Within HSE06, AlB2-type zirconium diboride is found to have a density of states N(E) averaged over approximately E$_{F}$ ± 0.4 eV of 0.091 states/eV per atom.

Ti2Ge5C7 [R3m] (+2.4% biaxial strain in the (0001) plane, other dimensions held) was studied in r2SCAN, where its computed bandgap equals 1.15 eV.

Within r2SCAN, BaSrCa2Zn [P4/mmm] is found to have a density of states N(E) averaged over approximately E$_{F}$ ± 0.2 eV of 1.232 states/eV per atom, a Drude plasma energy ħω_p averaged over directions of 2.560 eV, a Drude ħω_p (ab-plane component) of 2.566 eV, a c-axis Drude plasma frequency of 2.546 eV, an orientation-averaged ρλ product of 23.32 10⁻¹⁶ Ω m² and an in-plane ρ$_{0}$ × λ (⊥ c) of 24.56 10⁻¹⁶ Ω m².

BaPt2Cu2 [I4/mmm] was studied in PBEsol, where its density of states N(E) averaged over approximately E$_{F}$ ± 0.2 eV equals 0.408 states/eV per atom, its G$_{H}$ equals 24.23 GPa, its E$_{Hill}$ equals 67.48 GPa, its elastic stiffness constant C$_{11}$ equals 147.3 GPa, its elastic stiffness constant C$_{12}$ equals 55.82 GPa and its elastic stiffness constant C$_{13}$ equals 104.4 GPa.

beryllium sulphide (BeS) [P$\bar{3}$m1, trigonal] was studied in MACE-MPA-0+D3(BJ) (machine-learned potential), where its cell volume per atom equals 15.0 Å³/atom.

Na2PbSnCl6 [R3] (-1% uniaxial strain along [0001]) was studied in AM05, where its cell volume per atom equals 28.9 Å³/atom.

Within HSE06, the Hf-Ag compound HfAg [Pmma, orthorhombic] is found to have a computed bandgap of 0.00 eV.

the Co-Cu-Al compound CoCu$_{2}$Al$_{3}$ [C2/m, monoclinic] was studied in PBEsol, where its cell volume per atom equals 12.3 Å³/atom.

Within r2SCAN, the magnesium zinc selenide MgZn$_{4}$Se$_{5}$ [I$\bar{4}$m2, tetragonal] is found to have a minimum optical phonon frequency ω$_{min}$ at the Γ point (imaginary modes negative) of 49.15 1/cm, an average high-frequency dielectric constant of 5.893, a directionally averaged long-wavelength refractive index of 2.428 and an extraordinary minus ordinary refractive index of -0.027.

Within PBEsol, the Ba-In-Sn compound Ba$_{2}$InSn$_{3}$ [Cm, monoclinic] is found to have a density of states N(E) averaged over approximately E$_{F}$ ± 0.2 eV of 0.542 states/eV per atom, a G$_{H}$ of 15.50 GPa, an E$_{Hill}$ of 40.57 GPa, a Drude plasma energy ħω_p averaged over directions of 2.887 eV, an orientation-averaged ρλ product of 27.15 10⁻¹⁶ Ω m² and a Poisson's ratio from the Hill-averaged bulk and shear moduli of 0.308.

Cd2Hg2ZnSe5 [Cm] (-0.75% biaxial strain in the (001) plane) was studied in LDA, where its total energy per atom referenced to zero strain equals 0.504 meV per atom and its average in-plane normal stress (+ tensile, − compressive) equals -0.407 GPa.

Within r2SCAN, Rb2SrMgBi2 [P-4m2] is found to have a cell volume per atom of 41.7 Å³/atom.